Calculated properties

According to DFT (PBEsol), a neutral P-on-Lu antisite in zircon-type LuPO4 (I41/amd) (36-atom cell) has a mean outward shift of the defect site's first shell of neighbours of 0.008 Å and a largest shift of a host atom of 0.276 Å. At the DFT (PBEsol) level, neutral germanium on the silicon site in WGeSi (I4mm) (27 atoms per supercell) shows a mean outward shift of the defect site's first shell of neighbours of 0.018 Å and a largest shift of a host atom of 0.023 Å. At the DFT (r2SCAN) level, the neutral arsenic vacancy (site 5 of 5) in Ga6As5Sb (P1) (24 atoms per supercell) shows a mean outward shift of the defect site's first shell of neighbours of -0.105 Å and a largest shift of a host atom of 0.562 Å. According to DFT (PBE), neutral germanium on the zinc site in ZnGeN2 (R-3m) (28 atoms per supercell) has a mean outward shift of the defect site's first shell of neighbours of 0.014 Å and a largest shift of a host atom of 0.034 Å. At the DFT (r2SCAN) level, the neutral aluminum vacancy in AlGa2N3 (Imm2) (30 atoms per supercell) shows a mean outward shift of the defect site's first shell of neighbours of 0.218 Å and a largest shift of a host atom of 0.248 Å. At the DFT (LDA) level, the neutral aluminum vacancy in Ga2AlP2As (P3m1) (24 atoms per supercell) shows a mean outward shift of the defect site's first shell of neighbours of -0.252 Å and a largest shift of a host atom of 0.276 Å. According to DFT (PBE), neutral aluminum on the indium site (site 1 of 2) in In2GaAlN4 (Cm) (32 atoms per supercell) has a mean outward shift of the defect site's first shell of neighbours of -0.190 Å and a largest shift of a host atom of 0.209 Å. At the DFT (PBE) level, the neutral sulfur vacancy (site 3 of 6) in Ga3AlS6 (Cm) (30 atoms per supercell) shows a mean outward shift of the defect site's first shell of neighbours of -0.003 Å and a largest shift of a host atom of 0.834 Å. According to DFT (PBE), the neutral silicon vacancy (next to 4 Si) in GeSi3 (R-3m) (32 atoms per supercell) has a mean outward shift of the defect site's first shell of neighbours of -0.097 Å and a largest shift of a host atom of 0.451 Å. According to rVV10, neutral chromium on the sulfur site (next to 3 Cr) in MoCrS4 (P-6m2) (24 atoms per supercell) (remark: doubtful) has a mean outward shift of the defect site's first shell of neighbours of 0.016 Å and a largest shift of a host atom of 0.143 Å. At the DFT (PBE) level, a neutral Cu vacancy (site 2 of 2) in Cu2GaAlS4 (I-4) (under +2.25% of biaxial strain in the (001) plane, 32-atom cell) shows a mean outward shift of the defect site's first shell of neighbours of -0.037 Å and a largest shift of a host atom of 0.074 Å. At the DFT (r2SCAN) level, the neutral tin vacancy (site 2 of 2) in Sn5SiGe6 (P31m) (36 atoms per supercell) shows a mean outward shift of the defect site's first shell of neighbours of -0.753 Å and a largest shift of a host atom of 2.473 Å. At the DFT (PBE) level, the neutral silver vacancy in CaAg2P2 (I4/mmm) (25 atoms per supercell) shows a mean outward shift of the defect site's first shell of neighbours of -0.081 Å and a largest shift of a host atom of 0.142 Å. At the DFT (PBEsol) level, the neutral oxygen vacancy (next to 1 Hf and 2 Ti) in HfTi2GeO8 (C222) (36 atoms per supercell) shows a mean outward shift of the defect site's first shell of neighbours of 0.069 Å and a largest shift of a host atom of 0.105 Å. According to DFT (PBEsol), the neutral indium vacancy in damiaoite (PtIn2) (24 atoms per supercell) has a mean outward shift of the defect site's first shell of neighbours of 0.077 Å and a largest shift of a host atom of 0.111 Å. According to DFT (PBE), neutral yttrium on the nickel site (6-fold site) in CaCu5-type YNi5 (36 atoms per supercell) has a mean outward shift of the defect site's first shell of neighbours of 0.142 Å and a largest shift of a host atom of 0.221 Å. At the DFT (PBE) level, neutral lithium on the niobium site in rhombohedral LiNbO3 (R3c) (40 atoms per supercell) shows a mean outward shift of the defect site's first shell of neighbours of 0.135 Å and a largest shift of a host atom of 0.216 Å. At the DFT (PBEsol) level, the neutral scandium vacancy (12-fold site) in Sc6GaTe2 (P-62m) (27 atoms per supercell) shows a mean outward shift of the defect site's first shell of neighbours of -0.137 Å and a largest shift of a host atom of 1.017 Å. At the DFT (PBEsol) level, the neutral sodium vacancy (3-fold site) in Na6GeSe (P-6m2) (24 atoms per supercell) shows a mean outward shift of the defect site's first shell of neighbours of -0.100 Å and a largest shift of a host atom of 0.715 Å. At the DFT (PBEsol) level, the neutral oxygen vacancy (site 2 of 3) in BaSrNb2O6 (P4/mmm) (30 atoms per supercell) shows a mean outward shift of the defect site's first shell of neighbours of -0.048 Å and a largest shift of a host atom of 0.089 Å. At the DFT (PBEsol) level, the neutral arsenic vacancy (next to 4 Ga) in In2Ga2PAs3 (R3m) (32 atoms per supercell) shows a mean outward shift of the defect site's first shell of neighbours of -0.167 Å and a largest shift of a host atom of 0.629 Å. According to DFT (PBE), the neutral nitrogen vacancy in Nb3CN2 (P-6m2) (24 atoms per supercell) has a mean outward shift of the defect site's first shell of neighbours of 0.026 Å and a largest shift of a host atom of 0.026 Å. At the PBE+D3(BJ) level, a neutral Pt-on-Se antisite (site 2 of 4) in Pt5S2Se8 (P-3m1) (45-atom cell) shows a mean outward shift of the defect site's first shell of neighbours of -0.048 Å and a largest shift of a host atom of 0.156 Å. According to PBE+D3(BJ), neutral zirconium on the hafnium site in ZrHfS2Se2 (P-3m1) (24 atoms per supercell) has a mean outward shift of the defect site's first shell of neighbours of 0.012 Å and a largest shift of a host atom of 0.012 Å. According to DFT (PBE), the neutral oxygen vacancy (site 5 of 6) in Ba2SrTi3O9 (Pmm2) (30 atoms per supercell) has a mean outward shift of the defect site's first shell of neighbours of 0.110 Å and a largest shift of a host atom of 0.117 Å. According to DFT (PBE), the neutral tin vacancy in SnSiO4 (I41/amd) (36 atoms per supercell) has a mean outward shift of the defect site's first shell of neighbours of 0.117 Å and a largest shift of a host atom of 0.159 Å. According to DFT (PBE), neutral carbon on the nitrogen site in Hf4Al2CN (P-3m1) (32 atoms per supercell) has a mean outward shift of the defect site's first shell of neighbours of 0.002 Å and a largest shift of a host atom of 0.015 Å. According to PBE+D3(BJ), a neutral W vacancy (next to 6 Se) in WSSe (P-6m2) (24-atom cell) has a mean outward shift of the defect site's first shell of neighbours of -0.084 Å and a largest shift of a host atom of 0.085 Å. According to DFT (PBE), a neutral Cu vacancy (site 2 of 3) in AuCuSn2 (R3) (24-atom cell) has a mean outward shift of the defect site's first shell of neighbours of -0.045 Å and a largest shift of a host atom of 0.096 Å. At the DFT (r2SCAN) level, the neutral aluminum vacancy (next to 1 As and 3 Sb) in Al3PAsSb (P3m1) (24 atoms per supercell) shows a mean outward shift of the defect site's first shell of neighbours of -0.250 Å and a largest shift of a host atom of 0.304 Å. According to DFT (PBE), a neutral Hf vacancy in BaHfFe2Si2 (P4mm) (24-atom cell) has a mean outward shift of the defect site's first shell of neighbours of -0.019 Å and a largest shift of a host atom of 0.089 Å. At the DFT (PBEsol) level, the neutral iodine vacancy in NaI (Fm-3m) (32 atoms per supercell) shows a mean outward shift of the defect site's first shell of neighbours of -0.023 Å and a largest shift of a host atom of 0.023 Å.